DFT results

Al$_{5}$Ni$_{2}$Pt$_{2}$Ru (#99), (110)-oriented surface, slab thickness = 6.4 Å; r²SCAN+rVV10 (remark: doubtful); DOS within ~0.2 eV of E$_{F}$: 0.416 states/eV per atom
Au$_{3}$CoCu$_{2}$Sn$_{6}$ (#12), (100)-oriented surface, slab thickness = 19.4 Å; r²SCAN+rVV10; DOS within ~0.2 eV of E$_{F}$: 0.441 states/eV per atom
Ga$_{2}$La$_{3}$Rh$_{4}$ (#12); PBEsol; calculated bandgap: 0.00 eV
Zr2Ni2Ag (P4/mbm), Co substituting for Ni, 1 in 12; PBEsol; ΔE$_{sub}$: 0.27 eV
Hf$_{2}$PtSe$_{4}$Te$_{2}$, V$_\text{Te}^{0}$ defect (next to 3 Hf) in a sheet, 27 atoms per supercell, pure elements as reference; PBEsol (remark: doubtful); E$_{form}$: 1.85 eV
Cd5Zn2Se3Te4 (R3m), I substituting for Se (site 2 of 3), 1 in 9; r2SCAN (remark: doubtful); calculated widest DOS gap near the Fermi level E$_{F}$: 0.565 eV
CHf$_{2}$N$_{4}$ (#164); vdW-DF-C09; heat of formation: -1.43 eV/atom
Ba2Ti5O9 (P4/mmm), neutral Ti vacancy (6-fold site), 32-atom cell, from the pure elements; SevenNet-l3i5 (machine-learned potential); E$_{form}$: 6.76 eV